{"compound": "gallium selenide", "space_group": "I4/mcm, tetragonal", "system": "+2.4% [110] uniaxial strain", "method": "r2SCAN", "mean transverse strain [%]": -0.471}
{"compound": "TaCo₃", "space_group": "R3̄m, rhombohedral", "system": "+4.5% [0001] uniaxial strain", "method": "PBE", "mean transverse strain [%]": -0.935}